Simulation summary

[r2SCAN+rVV10] ErK₂PrSe₄ in P2/m, no. 10: volume = 29.4 Å^3/atom
[r2SCAN] Ca₂Ge₃MgPt₂ in Cm, no. 8: density of states at the Fermi level = 0.33 per eV per atom
[r2SCAN] P₂Rh₅Sr in Immm, no. 71: volume = 15.8 Å^3/atom
[r2SCAN] Mg₂Sc₃Zr in P4/mmm, no. 123: volume = 23.7 Å^3/atom
[r2SCAN+rVV10] ZrAtBr3 in Cc: volume = 35.9 Å^3/atom
[r2SCAN] C15 Au₂Na: color coordinate L* = 81, CIELAB a* (+ red, − green) = 17, b* value = 8, C*_ab = 18
[r2SCAN] Mg₆Zn₇ in R3̄m, no. 166: Zn-3d N(E_F) per eV per Zn atom = 0.006
[r2SCAN+rVV10] B₂H₆Ra in R3m, no. 160: ΔH_f = -0.43 eV/atom
[r2SCAN+rVV10 shifted to the HSE06 gap] As₅BrCa₈ in I4̄, no. 82: long-wavelength limit of the optical refractive index n_∞ = 2.80, optical dielectric constant = 7.82, optical constant n at 589 nm = 3.33, long-wavelength Δn = 0.032, birefringence Δn at 589 nm = 0.089, direct absorption onset at α = 1 μm⁻¹ = 2.32 eV
[r2SCAN] Mg3RhIr2Sn3 in P-62m: plasma energy ħω_p = 4.40 eV, Fermi-surface rms average of v_F = 5.48 ×10⁵ m/s, product of resistivity and mean free path = 16.0 ×10⁻¹⁶ Ω m², lowest free-carrier plasma energy = 3.78 eV, largest principal value of ω_p = 4.68 eV, product of bulk resistivity and mean free path (ρ_0λ) along the optimal axis = 15.1 ×10⁻¹⁶ Ω m²
[r2SCAN+rVV10] La6Bi3As2Se in C2/m: volume = 32.5 Å^3/atom
[r2SCAN] CuScSnS3 in Pnma: copper 3d occupation number per atom = 9.7, barycentre of the filled part of the Cu 3d band referenced to the valence band edge E_v = -1.90 eV, scandium 3d occupation number per atom = 1.7, tin 5s occupation number per atom = 1.8, barycentre of the filled part of the Sn 5s band referenced to the valence band edge E_v = -5.39 eV, tin 5p occupation number per atom = 1.7
[r2SCAN] B₂PdRh₂ in Cc, no. 9: principal component of the electric field gradient at the palladium site = -4.57 ×10²¹ V/m², palladium electric field gradient (EFG) asymmetry parameter = 0.87, Pd quadrupolar coupling magnitude = 72.9 MHz, frequency of the uppermost Pd NQR line = 19.7 MHz
[r2SCAN + spin-orbit coupling] N₂OSrW in Pmc2₁, no. 26: valence-band spin splitting Δ_v = 4 meV, valence-band spin-splitting strength α_v = 0.10 eV Å, conduction band spin-splitting energy = 15 meV, conduction band spin splitting parameter α_c = 0.16 eV Å
[r2SCAN] Ca₂Ga₂MgPd₅ in P4/mbm, no. 127: optical dielectric constant (real part, 633 nm) = -8.2, ε_2 at 633 nm = 10
[r2SCAN] C₃Nb₄Si MAX phase: reflectance at a wavelength of 450 nm = 55 %, reflectance at a wavelength of 550 nm = 55 %, reflectance at a wavelength of 633 nm = 57 %, reflectance at a wavelength of 650 nm = 57 %
[r2SCAN+rVV10] C₅H₁₅B₁₀IO₂ in P1̄, no. 2: hole mass m_h at 18° off the b-axis = 45 m0
[r2SCAN] Li₂NdPmSe₄ in P2/m, no. 10: nearest-neighbour Li–Se distance = 2.88 Å, nearest-neighbour Pm–Se distance = 2.94 Å, nearest-neighbour Nd–Se distance = 2.95 Å
[r2SCAN] Ca₃Cu₂Zn₄ in C2/m, no. 12: volume-normalised absorption cross-section of a small spherical particle in water over 400–700 nm = 29 μm²/μm³, volume-normalised absorption cross-section of a small spherical particle in water over 700–1350 nm = 4.4 μm²/μm³
[r2SCAN] CaLaSn₆ in P4/mmm, no. 123: elastic stiffness C11 = 82.0 GPa, elastic stiffness C12 = 41.6 GPa, elastic stiffness C13 = 40.8 GPa, elastic stiffness C33 = 77.3 GPa, elastic stiffness C44 = 29.3 GPa, elastic stiffness C66 = 34.8 GPa
[r2SCAN] Ga₂V₂Zr in I4/mmm, no. 139: distance between nearest gallium atoms = 2.39 Å, nearest-neighbour V–Ga distance = 2.57 Å, nearest-neighbour Zr–Ga distance = 2.88 Å
[r2SCAN+rVV10] C₁₅H₁₂ClN₃O in P1̄, no. 2: ΔH_f = -0.04 eV/atom
[r2SCAN] Al₄MnRh₅ in P4/mmm, no. 123: maximum ρλ over the transport axes = 30.8 ×10⁻¹⁶ Ω m², current spin polarization = 11 %
[r2SCAN+rVV10] CaSbSn₂ in P4/mmm, no. 123: ΔH_f = -0.42 eV/atom